Calculated properties

Crystal	Symmetry	Case	Functional	Calculated E_gap [eV]
thortveitite-type As2Mg2O7	-	-	r2SCAN meta-GGA	3.91
WMo2VS8	Pmm2	-	rev-vdW-DF2	0.00
HfTiSi2	Cmmm	-	WC	0.00
AlGaPSb	R3m	-2.25% biaxial strain in (0001), no Poisson relaxation	DFT-LDA	0.00